formula & space group & theory & formation energy per atom [eV atom⁻¹] \\
\hline
CaMgAuAl & C2/m & PET-MAD-S 1.6 (machine-learned potential) & -0.56 \\
Mg2LaZn2Sn2 & R-3m & GGA-PBEsol & -0.32 \\